| formula | case | method | remark | 0 K thermochemical limit for the reaction [eV] |
|---|---|---|---|---|
| gas-phase dissociative ionization e⁻ + Hf(NH2)(NMe2)2 → Hf(NH2)(NMe2) + NMe2⁺ (rearranged) + 2 e⁻ | - | B2GP-PLYP-D3(BJ)//ωB97X-D3(BJ) | not checked against measurements | 9.55 |
| gas-phase dissociative ionization e⁻ + YEt2(OH) → YEt2⁺ + OH + 2 e⁻ | - | PBE0-D3(BJ)//ωB97X-D3(BJ) | not checked against measurements | 10.46 |
| gas-phase dissociative ionization e⁻ + SbH2(OSiMe3) → SbH2 + OSiMe3⁺ (rearranged) + 2 e⁻ | - | B2GP-PLYP-D3(BJ)//ωB97X-D3(BJ) | not checked against measurements | 9.40 |
| gas-phase dissociative electron attachment e⁻ + MgCpCl → MgCp + Cl⁻ | - | r2SCAN-D4//ωB97X-D3(BJ) | not checked against measurements | 1.27 |
| gas-phase dissociative electron attachment e⁻ + SnCl3(SMe) → SnCl2(SMe) + Cl⁻ | - | CCSD(T)//ωB97X-D3(BJ) | not checked against measurements | 0.08 |
| gas-phase dissociative electron attachment e⁻ + ScCl2(NEt2) → ScCl(NEt2)⁻ (rearranged) + Cl | - | ωB97M-V//ωB97X-D3(BJ) | not checked against measurements | 4.46 |
| gas-phase dissociative ionization e⁻ + Pt(CO)2(PMe3) → Pt(CO)2 + PMe3⁺ + 2 e⁻ | - | B2GP-PLYP-D3(BJ)//ωB97X-D3(BJ) | not checked against measurements | 9.24 |
| gas-phase dissociative ionization e⁻ + PhCF3 → Ph⁺ + CF3 + 2 e⁻ | parent molecule: trifluoromethylbenzene | CCSD(T)//ωB97X-D3(BJ) | - | 12.99 |
| gas-phase dissociative ionization e⁻ + Co(vtms)(CO)2(NO) → Co(vtms)(CO)(NO)⁺ (rearranged) + CO + 2 e⁻ | vtms: vinyltrimethylsilane | r2SCAN-D4//ωB97X-D3(BJ) | not checked against measurements | 8.66 |
| the gas-phase ion-pair formation e⁻ + Ti(NH2)(NMe2) → Ti(NH2)⁻ + NMe2⁺ (rearranged) + e⁻ | - | CCSD(T)//ωB97X-D3(BJ) | not checked against measurements; a structure keeps a stray imaginary mode | 8.68 |
| the gas-phase dissociative electron attachment e⁻ + BMe2(dmae) → BMe2 + dmae⁻ | dmae: 2-dimethylaminoethoxo | PBE0-D3(BJ)//ωB97X-D3(BJ) | not checked against measurements | 4.03 |
| gas-phase dissociative electron attachment e⁻ + NbCl4(OiPr) → NbCl3(OiPr) + Cl⁻ | - | B2GP-PLYP-D3(BJ)//ωB97X-D3(BJ) | not checked against measurements | -0.15 |
| gas-phase dissociative ionization e⁻ + SbH2(OtBu) → SbH(OtBu)⁺ + H + 2 e⁻ | - | ωB97M-V//ωB97X-D3(BJ) | not checked against measurements | 10.11 |
| gas-phase dissociative ionization e⁻ + NbCl4(OiPr) → NbCl4⁺ + OiPr + 2 e⁻ | - | ωB97M-V//ωB97X-D3(BJ) | not checked against measurements | 11.18 |
| the gas-phase dissociative ionization e⁻ + ZrCpF2 → ZrF2 + Cp⁺ + 2 e⁻ | - | CCSD(T)//ωB97X-D3(BJ) | not checked against measurements; a ground state's spin is unsure | 13.16 |
| gas-phase dissociative ionization e⁻ + SiMe3(hfac) → SiMe2(hfac) + CH3⁺ + 2 e⁻ | hfac: hexafluoroacetylacetonato | r2SCAN-D4//ωB97X-D3(BJ) | not checked against measurements | 11.34 |